ordered Ga₀.₇₅Al₀.₂₅P₀.₂₅Sb₀.₇₅ in P3m1, No. 156, (112̄0)-oriented surface, 10.5 Å slab
functional: HISS+SOC
calculated band gap: 1.37 eV

Pd2PtNiS8 in C2/m
functional: N12
calculated band gap: 0.18 eV

ordered In₀.₇₅Al₀.₂₅Sb₀.₃₇₅P₀.₃₇₅As₀.₂₅ in Cm, No. 8
functional: HSE06
calculated band gap: 0.36 eV

AlCuNiNb in F4̄3m, No. 216, (110)-oriented surface, 10.6 Å slab
functional: HSE12
calculated band gap: 0.00 eV

SnY₄SbSeS in P2/m, No. 10
functional: HSE06
calculated band gap: 0.00 eV

Cu₄PbBaO₄ in I4̄m2, No. 119
functional: RS-DDH
calculated band gap: 2.41 eV

AlTi₈ in I4/mmm, No. 139, (001)-oriented surface, 3.9 Å slab
functional: HSE03
calculated band gap: 0.00 eV

CuNiRu₂ in P4/mmm, No. 123
functional: LDA
calculated band gap: 0.00 eV